Task: estimate the SevenNet-l3i5 (machine-learned potential) result for ScIr2Ga in Fm-3m (+2% biaxial strain in the (110) plane).
Answer: lowest zone-centre optic mode frequency (negative when imaginary) 98.37 cm-1